Cr2CdC (space group Cm, no. 8), parallel magnetic moments by PBEsol (remark: doubtful) -> largest local magnetic moment (spin contribution) 0.108 μB
CeTeF (space group P4/nmm, no. 129) by PBEsol -> average DOS within approximately ±0.2 eV of the Fermi level 2.780 states/eV per atom, near-E_F spin polarization 97.93 %, largest local magnetic moment (spin contribution) 0.947 μB
C10H24N2NiO6 (space group C2), at 3 GPa by TASK -> largest local magnetic moment (spin contribution) 1.681 μB
L12 LaPd3 (space group Pm-3m, no. 221) by LDA -> average DOS within approximately ±0.4 eV of the Fermi level 0.307 states/eV per atom
Mo3Cr3Ge2 (space group R32) by PET-OMat-S (machine-learned potential) (remark: without LO-TO splitting) -> ω_max(Γ) 273 cm-1
GeIn4STe6 (space group P-3m1) by r2SCAN+rVV10 -> average volume per atom 29.5 Å³ per atom
MgFePd6 (space group P4/mmm, no. 123), (001)-plane biaxial strain: -2% by EAM (force field) -> strain energy 5.312 meV atom⁻¹, average in-plane normal stress (+ tensile, − compressive) -3.035 GPa
CuCo5 (space group Cmmm) by r2SCAN (remark: doubtful: it includes the strain energy of another functional's geometry) -> formation energy per atom 0.05 eV atom⁻¹
Ni4SnSb (space group P4mm, no. 99) by SevenNet-l3i5 (machine-learned potential) -> lowest zone-center optical phonon frequency (negative if imaginary) 80.30 cm-1
CuGe2P3 (space group Cc, no. 9) by HSE06 -> calculated E_g 0.68 eV; vs lab value: CuGe2P3 (phase not stated): band gap = 0.9 eV (298 K)
Bi2RuAlO6 (space group R-3, no. 148), (0001)-plane biaxial strain: +1% by MACE-MPA-0 (machine-learned potential) -> average volume per atom 12.2 Å³ per atom
Ti2HfVN4 (space group R3m, no. 160), (0001)-plane biaxial strain: -1.5% by mBEEF -> calculated E_g 0.00 eV